formula & space group & case & functional & remark & result \\
\hline
4H-SiC & P63mc & interstitial Zn & r2SCAN with HSE06 band edges & a lower state may be missing; such peaks were too low in GaN & photoluminescence peak energy for radiative recombination of a valence-band hole with the defect in charge state 0 1.57 eV \\
bixbyite In$_{2}$O$_{3}$ & - & cobalt interstitial (Co$_{\mathrm{i}}$) & r2SCAN with HSE06 band edges & a lower state may be missing; such peaks were too low in GaN & photoluminescence peak energy for radiative recombination of a valence-band hole with the defect in charge state +1 1.55 eV \\
cadmoselite (CdSe) & - & titanium interstitial (Ti$_{\mathrm{i}}$) & r2SCAN+rVV10 with HSE06 band edges & a lower state may be missing; an unsure finite-size correction; such peaks were too low in GaN & vertical emission energy for radiative electron capture by the +3 state 0.85 eV \\
monoclinic B$_{4}$C & Cm & phosphorus interstitial (P$_{\mathrm{i}}$) & r2SCAN with HSE06 band edges & a lower state may be missing; such peaks were too low in GaN & photoluminescence peak energy for radiative recombination of a valence-band hole with the defect in charge state -1 1.89 eV \\
cubic SrTiO3 & Pm-3m & interstitial Ta & r2SCAN with HSE06 band edges + a polaron self-interaction correction & a lower state may be missing; an unsure finite-size correction; such peaks were too low in GaN & photoluminescence peak energy for radiative recombination of a valence-band hole with the defect in charge state +4 2.31 eV \\
Si2CN4 & Aea2 & Al on Si's site & r2SCAN with HSE06 band edges + a polaron self-interaction correction & such peaks were too low in GaN; this method missed its lab check on levels & vertical emission energy for radiative electron capture by the 0 state 3.74 eV \\
orthorhombic ordered Hf$_{0.5}$Zr$_{0.5}$O$_{2}$ & Cmmm & tungsten at the zirconium position (W$_{\mathrm{Zr}}$) & r2SCAN with HSE06 band edges & such peaks were too low in GaN & photoluminescence peak energy for radiative recombination of a valence-band hole with the defect in charge state +1 1.90 eV \\
paratellurite (TeO$_{2}$) & - & indium at the tellurium position (In$_{\mathrm{Te}}$) & r2SCAN with HSE06 band edges & such peaks were too low in GaN & photoluminescence peak energy for radiative recombination of a valence-band hole with the defect in charge state -3 1.95 eV \\
cubic Y$_{2}$O$_{3}$ & Ia$\bar{3}$ & ruthenium interstitial (Ru$_{\mathrm{i}}$) & r2SCAN with HSE06 band edges & a lower state may be missing; such peaks were too low in GaN & photoluminescence peak energy for radiative recombination of a valence-band hole with the defect in charge state +1 2.17 eV \\
Si-I & - & arsenic interstitial (As$_{\mathrm{i}}$) & r2SCAN with HSE06 band edges & a lower state may be missing; such peaks were too low in GaN & vertical emission energy for radiative electron capture by the +1 state 0.44 eV \\
zinc-blende Ge$_{0.5}$Si$_{0.5}$ & - & strontium at the germanium position (Sr$_{\mathrm{Ge}}$) & r2SCAN with HSE06 band edges & not converged with the cell's size; such peaks were too low in GaN & vertical emission energy for radiative electron capture by the 0 state 0.51 eV \\
corundum-type Ga$_{2}$O$_{3}$ & - & nickel at the gallium position (Ni$_{\mathrm{Ga}}$) & r2SCAN with HSE06 band edges & such peaks were too low in GaN; this method missed its lab check on levels & vertical emission energy for radiative electron capture by the 0 state 1.28 eV \\
wurtzite BeO & P63mc & As on Be's site & r2SCAN with HSE06 band edges & such peaks were too low in GaN & photoluminescence peak energy for radiative recombination of a valence-band hole with the defect in charge state 0 3.69 eV \\
zinc-blende AlAs & - & nickel interstitial (Ni$_{\mathrm{i}}$) & r2SCAN with HSE06 band edges & a lower state may be missing; such peaks were too low in GaN & vertical emission energy for radiative electron capture by the +1 state 1.29 eV \\
rutile TiO2 & P42/mnm & Pd on Ti's site & r2SCAN with HSE06 band edges & a charge may not be stable; such peaks were too low in GaN & photoluminescence peak energy for radiative recombination of a valence-band hole with the defect in charge state -1 1.24 eV \\
2H-MoS2 & P63/mmc & Re on Mo's site & r2SCAN+rVV10 with HSE06 band edges & such peaks were too low in GaN & photoluminescence peak energy for radiative recombination of a valence-band hole with the defect in charge state 0 0.89 eV \\